DFT results

HSE06 predicts that an Al dopant on a Hf site neighboring a Sr dopant on a Hf site in HfZrO4 (space group Pc, No. 7) (an ordered alloy) (remark: the host may rearrange around Al_Hf–Sr_Hf(-1)) has a binding energy E_b ((Al_Hf-Sr_Hf) (q = -1) from Al_Hf (q = -1) + Sr_Hf (q = 0), positive means attraction) of 1.48 eV.
PBE0 predicts that Sb on Sn's site next to interstitial H in rutile SnO2 (space group P42/mnm) has a binding energy E_b ((Sb_Sn-H_i) (q = +2) from Sb_Sn (q = +1) + H_i (q = +1), positive means attraction) of -0.36 eV.